Ti4GeN3 (P63/mmc) by GGA-PBEsol -> density of states within about 0.4 eV of the Fermi energy 0.452 states/eV per atom, Hill shear modulus 141.2 GPa, aggregate Young's modulus Y (VRH) 350.7 GPa, elastic stiffness constant C11 402.1 GPa, elastic stiffness constant C12 141.1 GPa, elastic stiffness constant C13 141.2 GPa
LaZnAl₂Si (I4mm) by r²SCAN -> density of states within about 0.4 eV of the Fermi energy 0.426 states/eV per atom